DFT results

ordered Nb2W0.5Mo0.5 (P-3m1, #164) / HSE06 / calculated band-gap energy: 0.0 eV
Au (I4/mmm, #139) / optB88-vdW / calculated band-gap energy: 0.0 eV [expt.: Au (phase not stated): band gap 0 eV (a metal, no gap)]
CdPbSe2 (Pmc2_1, #26) / PBEsol / calculated band-gap energy: 1.0 eV
ScGaN2 (Cm), +2% uniaxial strain along [010] / HSE06 / calculated band-gap energy: 2.9 eV
Al2BP3 (Imm2, #44) / ωB97X / calculated band-gap energy: 6.3 eV
AlGa2BN4 (R3m, #160) / HSE06 / calculated band-gap energy: 4.1 eV
ZnHfMg (P4/nmm, #129) / LDA / calculated band-gap energy: 0.0 eV
VBaSbO6 (P312, #149) / PBEsol / calculated band-gap energy: 1.6 eV
NiSe6IBr (P1, #1) / rVV10 / calculated band-gap energy: 0.3 eV
Zn2Ca3P4 (C2/m, #12) / LDA / calculated band-gap energy: 0.0 eV
CdAg2GeTe2Se2 (C2, #5), (100) biaxial strain, ε∥ = +1.5%, ε⊥ = 0 / HSE06 / calculated band-gap energy: 0.7 eV
Ga5NAs4 (I-4m2, #119) / AM05 / calculated band-gap energy: 0.0 eV